Calculated properties

* cubic Pb4SeS3 (Pm-3m), substitutional arsenic on the selenium site (AsSe), 1 in 4: LDA calculated HOMO-LUMO energy gap ΔEHL 0.000 eV
* tetragonal SnSiS4 (P-4m2), substitutional bromine on the sulfur site (BrS) (next to 2 Si), 1 in 16: rVV10 calculated HOMO-LUMO energy gap ΔEHL 0.000 eV